## Hf₂TiPtS₈ (space group P2/m)
HSE06+D3 results
median energy of the optical transitions: 4.526 eV